gaseous AlMe2(StBu), name: (tert-butanethiolato)dimethylaluminium by binary-encounter-Bethe (BEB) theory on G0W0 levels//ωB97X-D3(BJ) (remark: not checked against measurements) -> electron energy at which the ionization cross section peaks 67 eV
C substituting for Si at the tetragonal MoSi$_2$(110)/N-terminated WC-type TaN(0001) coincidence interface, 0.71 nm² of interface per solute atom, surface cell ratio 4:9, relative rotation 0.1°, residual TaN strain 2.8% / 2.5% by RPBE (remark: the same calculation in r2SCAN missed its lab check; an idealized interface, with no sites tried inside the TaN; the fracture surfaces are metastable) -> Rice-Wang change in cleavage work per impurity atom (negative when embrittling), impurity left on the TaN side of the cleaved interface 1.32 eV
cubic Y2O3 [Ia-3], Ge on Y's site next to N on O's site, charge -1, spin 1/2, on the Y site with 6 O at a mean 2.28 Å, about C1 symmetry, nucleus: Ge with 1 N at 1.82 Å and 2 O at 1.91 to 1.95 Å, part of the defect and with the most spin by HSE06 (remark: this charge is never the stable one) -> C$_Q$(⁷³Ge) 65.2 MHz, asymmetry parameter η 0.25, net unpaired spin inside the atomic Voronoi polyhedron 0.468 electrons, l = 0 projected spin population in the atom's PAW sphere 0.194 electrons, atomic p spin population ρ$_p$ (PAW sphere) 0.155 electrons, d-orbital spin population in the atom's PAW sphere 0.007 electrons
HfZrO4 [Pc], W on Hf's site next to interstitial H, net spin 2 μB at charge +1 and 1 μB at charge 0, in a metastable form at charge +1 by HSE06 (remark: a lower electronic state was found; one vibration describes it poorly; such values missed their lab check) -> Huang–Rhys factor in charge state +1, starting from the geometry of charge state 0 38, effective phonon energy ħΩ in charge state +1, along the +1/0 configuration coordinate 83 meV, effective phonon energy ħΩ in charge state 0, along the +1/0 configuration coordinate 88 meV
the gas-phase insertion MoHCp(CO)3 + SiF2 → Mo(SiHF2)Cp(CO)3 by transition-state theory with Eckart tunneling on PW6B95-D3(BJ)//ωB97X-D3(BJ) (remark: the same calculation in ωB97M-V missed its lab check on rates; part of the path wasn't followed, so the barrier may be higher; may be far slower at low pressure) -> log₁₀[k$_∞$(100 °C)/(cm³ molec⁻¹ s⁻¹)] -26.2, log₁₀[k$_∞$(200 °C)/(cm³ molec⁻¹ s⁻¹)] -23.7, log₁₀[k$_∞$(300 °C)/(cm³ molec⁻¹ s⁻¹)] -22.1, log₁₀[k$_∞$(400 °C)/(cm³ molec⁻¹ s⁻¹)] -20.9
amorphous In-Ga-Zn oxide (In:Ga:Zn = 10:1:1), O atom (bonded to 4 In; 3.04 Å from the defect) at an O vacancy (charge 0; the missing O was bonded to 2 In and 1 Ga; nearest metals Ga at 1.5 Å, In at 1.6 Å, In at 2.3 Å, In at 3.2 Å and In at 3.5 Å) by r2SCAN (remark: not checked against measurements; a learned potential made the glass; with the core hole its sign may differ) -> O 1s binding energy shift in the initial-state approximation, relative to the O mean in the pristine film 0.58 eV, initial-state chemical shift of the O 1s XPS binding energy from the same atom's defect-free value 0.17 eV
B penetration into Mo(100), 1.3 B atoms per nm², from the lowest-energy adsorption site to the lowest-energy subsurface site at depth ≤ 2.15 Å by rev-vdW-DF2 + harmonic transition-state theory (remark: not checked against measurements; the saddle leads to a state with a displaced host atom) -> common logarithm of the first-order rate constant (s⁻¹) at 200 °C -9.4, common logarithm of the first-order rate constant (s⁻¹) at 300 °C -5.4, common logarithm of the first-order rate constant (s⁻¹) at 400 °C -2.6
GaN, Li on the Ga site paired with Sc on the Ga site ($\mathrm{Li_{Ga}}$–$\mathrm{Sc_{Ga}}$), charge 0, spin 1, about Cs symmetry, nucleus: N with 2 Ga at 1.89 Å, 1 Li at 1.94 Å and 1 Sc at 2.02 Å, 3.29 Å from the atom with the most spin by DD-PBE0 on HSE06 geometries -> ¹⁴N isotropic hyperfine coupling constant 3.78 MHz, nitrogen-14 anisotropic hyperfine parameter (A∥ − a)/2 2.60 MHz, ¹⁴N quadrupole coupling constant e²qQ/h 1.60 MHz, net unpaired spin inside the atomic Voronoi polyhedron 0.121 electrons
CoSi$_2$, close-packed ledge of type A, with a fourfold microfacet, on (111)-oriented surfaces, fluorite (C1) lattice, unreconstructed, monolayer-high step by PBEsol (remark: the same calculation in r2SCAN+rVV10 missed its lab check) -> step-edge energy per unit length normalised by that of the close-packed B-type edge (triangular microfacet) 1.29, E$_{step}$ per unit length (extrapolated to L → ∞ from terrace widths L = 5.4–15.2 Å) 216.8 meV/Å
3C-SiC [No. 216], Cr on the Si site ($\mathrm{Cr_{Si}}$), 3C polytype, charge +1, spin 1/2, about D2d symmetry, nucleus: Si with 4 C at 1.88 to 1.90 Å, 3.1 Å from the atom with the most spin, mean of 8 alike by DD-PBE0 on HSE06 geometries (remark: the isotropic part lacks core polarization) -> ²⁹Si a$_{iso}$ -24.4 MHz, A$_{dip}$(²⁹Si) (A∥ = A$_{iso}$ + 2A_dip) -1.81 MHz
Si(001) with an overlayer of Si$_2$N$_2$O, N vacancy (charge 0; spin moment 1 μB; 2.7 Å into the amorphous Si2N2O from the interface; nearest its centre are O at 0.7 Å, Si at 1.9 Å and Si at 2.1 Å) in a stack by PBEsol on HSE06 geometries (remark: atoms' shifts narrowly missed their lab check; one small model of the interface; atoms move off their sites) -> defect-induced initial-state O 1s core-level shift for one atom 3.2 Å from the defect center -0.01 eV, defect-induced initial-state N 1s core-level shift for one atom 3.4 Å from the defect center -0.07 eV, defect-induced initial-state Si 2p core-level shift for one atom 3.4 Å from the defect center 0.05 eV, defect-induced initial-state Si 2p core-level shift for one atom 3.5 Å from the defect center 0.00 eV
α-cristobalite SiO2(101) with 4.9 single silanols per nm², reaction O-H* + FeCp2 → O-Fe(C5H5)* + CpH (first ligand exchange), 1.63 nm² cell by transition-state theory on ωB97M-V//r2SCAN+rVV10 (remark: r2SCAN+rVV10 missed its lab check on barriers; a higher saddle may lie on the way; a spin crossing wasn't calculated; a structure isn't fully relaxed; its electronic state is in doubt; the path was followed in a higher electronic state) -> common logarithm of the rate constant in s⁻¹ for the adsorbed reactant to cross the barrier at 100 °C -13.0, common logarithm of the rate constant in s⁻¹ for the adsorbed reactant to cross the barrier at 200 °C -7.4, common logarithm of the rate constant in s⁻¹ for the adsorbed reactant to cross the barrier at 300 °C -3.8, common logarithm of the rate constant in s⁻¹ for the adsorbed reactant to cross the barrier at 400 °C -1.3
Al2SiO5 on GaN(0001), N atom (bonded to 1 Si at 1.89 Å and 3 Ga at 1.95 to 1.98 Å; bonded to the added Si; 1.6 Å into the GaN from the interface at the Ga face (0001) of GaN) at a Ga dangling bond (backed by three N) with Si in place of the Ga (charge 0; 0.7 Å into the GaN from the interface at the Ga face (0001) of GaN) in a stack by PBEsol ΔSCF on HSE06 geometries (remark: atoms' shifts narrowly missed their lab check; one small model of the interface) -> ΔE$_B$(N 1s) relative to the same atom in the defect-free system 0.21 eV, N 1s binding-energy shift excluding final-state screening, vs. the same atom with no defect 0.32 eV, N 1s chemical shift due to final-state effects, relative to the same atom in the defect-free system -0.11 eV
(111) surface of germanium with one H atop every top-layer Ge atom, etch step I(g) → I (on its neighbour Ge), with the surface's Ge-Ge (the named bond) parted, which frees GeI3 (the first reaction of I• near the Ge-Ge back bond of (*Ge)GeI3), simulation cell with a 1.25 nm² cross-section parallel to the surface by rev-vdW-DF2//r2SCAN+rVV10 (remark: not checked against measurements; without the halogen atom's spin-orbit coupling) -> adsorption energy of the reactant in the initial state, negative when bound -0.64 eV, energy change from the separated reactants to the product -1.28 eV
V_O near the a-HfO$_2$/a-Al$_2$O$_3$ interface, 0.9 Å from interface 1 in a-HfO$_2$, coordinated by 1 Al and 2 Hf by TASK (remark: one site in one model; a metastable level in HSE06; the defect moves or rebonds away from this site; a nearby site is lower; a lower state of another sort isn't counted; not converged with the cell's size; a lower structure may be missing; the same calculation in HSE06 missed its lab check) -> E(+2/+1) − E$_V$, with E$_V$ of amorphous HfO$_2$ 4.73 eV
BN [F-43m], B on N's site, charge +4, atom: N with 5 B at 1.53 to 1.80 Å, 1.6 Å from the defect by r2SCAN ΔSCF (remark: such values missed their lab check) -> change in nitrogen 1s binding energy from its perfect-crystal value 3.59 eV, initial-state contribution to the N 1s core-level shift relative to the perfect crystal 3.98 eV, ΔE$_B$(N 1s) due to final-state effects (vs. the pristine host) -0.39 eV
Al$_3$Pd$_2$ [No. 164], unsupported 0.52-nm-thick nanosheet with (0001) faces, made, atomic layers: 5, termination: Al on Pd (both faces), unrelaxed first interlayer spacing: 1.02 Å, temperature: 300 K, current direction: [11$\bar{2}$0] by PBEsol + non-self-consistent spin-orbit coupling on rescaled r2SCAN geometries (remark: not checked against measurements) -> ballistic electrical conductance per unit transverse length 4.65 G₀/nm, Sharvin conductance per unit cross section G$_{Sh}$/A 0.701 ×10¹⁵ S/m², ratio of ballistic conductance per cross-sectional area to that of the bulk 1.26, σ/σ$_{bulk}$ (same constant τ) 1.26
beta-Si$_3$N$_4$, Rh in an interstitial position ($\mathrm{Rh_{i}}$), charge +1, spin 1, about S6 symmetry, nucleus: Si with 4 N at 1.71 to 1.76 Å, 2.81 Å from the atom with the most spin, mean of 6 alike by HSE06 (remark: the isotropic part lacks core polarization) -> ²⁹Si a$_{iso}$ 0.69 MHz, A$_{dip}$(²⁹Si) (A∥ = A$_{iso}$ + 2A_dip) -0.56 MHz
amorphous InZnO_x (In/Zn = 1/2), O atom (bonded to 2 In and 2 Zn at 1.92 to 2.21 Å), defect-free, melt-quenched sample 7 by r2SCAN (remark: such values missed their lab check; a learned potential made the glass) -> NQCC C_Q for ¹⁷O -1.31 MHz, electric field gradient asymmetry parameter 0.54
reaction dmap* → CH3CHCH2N(CH3)CH3* + O* on Al/Cu-terminated θ-CuAl2(101), dmap: 1-dimethylamino-2-propoxide by RPBE//rev-vdW-DF2 (remark: the barrier may be too low, as DFT didn't follow the whole path) -> activation barrier relative to the adsorbed reactant 1.17 eV
ferroelectric orthorhombic HfO$_2$, Al on the Hf site paired with H in an interstitial position ($\mathrm{Al_{Hf}}$–$\mathrm{H_{i}}$), charge -1, spin 1/2, about C1 symmetry, nucleus: Hf with 7 O at 2.03 to 2.27 Å, 5.91 Å from the atom with the most spin by PBEsol on HSE06 geometries (remark: this charge is never the stable one; the electron may be partly the host's own) -> net unpaired spin inside the atomic Voronoi polyhedron 0.004 electrons
gaseous Al(C5Me5)Me2, name: dimethyl(pentamethylcyclopentadienyl)aluminium by G0W0@ωB97X-D3(BJ)//ωB97X-D3(BJ) -> BE of occupied level 1 (levels counted from the highest, degeneracies grouped) 7.5 eV
SiH$_2$Cl$_2$(ads) → SiH$_2$Cl(ads) + Cl(ads) on Si-terminated PtSi(011), axes b < a < c, at an F precoverage of 5.1 nm⁻², 1.58 nm² of surface per periodic cell by harmonic transition-state theory on rev-vdW-DF2 (remark: this method missed its lab check on clean surfaces' barriers) -> log10(k$_f$/s⁻¹) at 200 °C -7.3, log10(k$_f$/s⁻¹) at 300 °C -4.0, log10(k$_f$/s⁻¹) at 400 °C -1.7, log10 of the reactive sticking probability at 300 °C, assuming no blocking by the layer -17.3
β-Ga$_2$O$_3$ [No. 12], Fe on the Ga site paired with Zn on the Ga site ($\mathrm{Fe_{Ga}}$–$\mathrm{Zn_{Ga}}$), charge +1, spin 3/2, on the Ga site with 4 O at a mean 1.84 Å and the Ga site with 6 O at a mean 2.00 Å, about C1 symmetry, nucleus: Fe with 6 O at 1.72 to 2.00 Å, part of the defect and with the most spin by HSE06 (remark: the ground state is unsure) -> net unpaired spin inside the atomic Voronoi polyhedron 2.757 electrons, l = 0 projected spin population in the atom's PAW sphere 0.015 electrons, atomic p spin population ρ$_p$ (PAW sphere) 0.023 electrons, d-orbital spin population in the atom's PAW sphere 2.694 electrons